Calculated properties

DFT (LDA) gives the (100) surface of FePt2Ga (I4/mmm) (7.8 Å film) (remark: doubtful) a spin polarization P close to the Fermi level of -58.93 %.

hybrid DFT (HSE06) predicts that a neutral Pd-on-Pt antisite (PdPt) (4-fold site) in Ca2Pt3PdGe4 (P-4m2, no. 115) (vs. pure elements, 30 atoms/cell) (remark: doubtful: it includes the strain energy of another functional's geometry) has a defect formation energy of 0.20 eV.